compound  system  theory  remark  result
amorphous In-Ga-Zn oxide (In:Ga:Zn = 1:2:1)  O atom (neighbours Ga at 1.88 Å (which has 3 O), Zn at 1.89 Å (4 O), In at 2.12 Å (5 O); 3.48 Å from the defect) at an O vacancy holding one H (charge -1; as H on metal; the missing O was bonded to 1 In and 2 Ga; nearest metals Ga at 1.7 Å, Ga at 2.1 Å, Ga at 2.5 Å, In at 3.2 Å and In at 3.4 Å)  r²SCAN  such values missed their lab check; a learned potential made the glass; metals trap two of the electrons, and in HSE06 such forms are almost never as stable as charge +1; includes a lasting rearrangement of the glass  ¹⁷O NMR quadrupolar coupling parameter C_Q 4.67 MHz; EFG asymmetry parameter η 0.33
a-InGaO (In:Ga = 2:1)  O atom (bonded to 2 In and 1 Ga; 3.63 Å from the defect) at an O vacancy holding two H (charge 0; as two H on metals; the missing O was bonded to 1 In and 2 Ga; nearest metals Ga at 1.9 Å, Ga at 2.0 Å, In at 2.5 Å, In at 3.1 Å and In at 3.3 Å)  LAK on r2SCAN geometries  such values missed their lab check; a learned potential made the glass  ¹⁷O NMR quadrupolar coupling parameter C_Q 5.38 MHz
amorphous multicomponent oxide with In, Ga and Zn cations in a mole ratio of 3:2:1  O atom (bonded to 3 Ga; 3.33 Å from the defect) at an O vacancy (charge +2; the missing O was bonded to 2 In, 1 Ga and 1 Zn; nearest metals In at 2.3 Å, In at 2.3 Å, Ga at 2.3 Å, Zn at 2.4 Å and Ga at 3.6 Å)  HSE06 on r2SCAN geometries  such values missed their lab check; a learned potential made the glass; includes a lasting rearrangement of the glass  ¹⁷O NMR quadrupolar coupling parameter C_Q 5.07 MHz
amorphous In-Ga-Zn oxide (In:Ga:Zn = 1:3:2)  O atom (bonded to 1 Ga and 2 Zn; 3.62 Å from the defect) at interstitial H (charge -1; as a hydroxyl; nearest metals Ga at 2.4 Å, Zn at 2.5 Å, In at 2.6 Å, Zn at 2.8 Å and Zn at 2.8 Å)  LAK on r2SCAN geometries  such values missed their lab check; a learned potential made the glass; metals trap two of the electrons, and in HSE06 such forms are almost never as stable as charge +1  ¹⁷O NMR quadrupolar coupling parameter C_Q -3.13 MHz
amorphous In-Ga-Zn oxide (In:Ga:Zn = 2:1:3)  O atom (bonded to 3 In and 2 Zn at 2.09 to 2.38 Å), defect-free, quenched sample 6  HSE06 on r2SCAN geometries  such values missed their lab check; a learned potential made the glass  ¹⁷O NMR quadrupolar coupling parameter C_Q -2.51 MHz
a-InZnO (In:Zn = 5:1)  O atom (of a hydroxyl; neighbours In at 2.23 Å (which has 5 O), In at 2.23 Å (5 O), In at 2.27 Å (6 O); H at 0.988 Å; 0.99 Å from the defect) at interstitial H (charge +1; as a hydroxyl; nearest metals In at 2.6 Å, In at 2.8 Å, In at 2.9 Å, In at 2.9 Å and In at 3.1 Å)  r²SCAN  such values missed their lab check; a learned potential made the glass  ¹⁷O NMR quadrupolar coupling parameter C_Q -5.35 MHz; EFG asymmetry parameter η 0.17
a-GaZnO (Ga:Zn = 1:1)  O atom (neighbours Ga at 1.80 Å (which has 4 O), Ga at 1.84 Å (4 O), Zn at 2.30 Å (3 O); 3.47 Å from the defect) at an O vacancy holding one H (charge -1; as H on metal; the missing O was bonded to 1 Ga and 3 Zn; nearest metals Zn at 1.7 Å, Ga at 1.7 Å, Zn at 1.8 Å, Zn at 2.1 Å and Zn at 3.7 Å)  r²SCAN  such values missed their lab check; a learned potential made the glass; it may ionize in a larger cell; metals trap two of the electrons  ¹⁷O NMR quadrupolar coupling parameter C_Q -5.02 MHz; EFG asymmetry parameter η 0.81
amorphous multicomponent oxide with In, Ga and Zn cations in a mole ratio of 10:1:1  O atom (bonded to 3 In at 2.08 to 2.13 Å), defect-free, melt-quenched sample 5  HSE06 on r2SCAN geometries  such values missed their lab check; a learned potential made the glass  ¹⁷O NMR quadrupolar coupling parameter C_Q 4.51 MHz